Simulation summary

Calculations on CrNbO4 [I-4m2] with PBEsol yield a density of states within about 0.2 eV of the Fermi level of 0.142 states/eV per atom, a spin polarisation near the Fermi level of 69.78 % and a largest spin moment on one atom of 2.316 μB.
With PBE+D3(BJ), we obtain for a sheet of rhombohedral Bi2Se3 (2 ML) a hole mass (harmonic mean over directions) of 0.432 m_e.
Calculations on HfTiGe2Si2 [F222] with MACE-MPA-0 (machine-learned potential) yield a shear modulus (Hill average) of 89.10 GPa and a Young's modulus (Hill average) of 221.8 GPa.
Calculations on Zr_Ti in C2SiTi [P6_3mc] (substituted fraction x = 1/8) with PBE (remark: doubtful: it includes the strain energy of another functional's geometry) yield a substitution energy of 0.46 eV.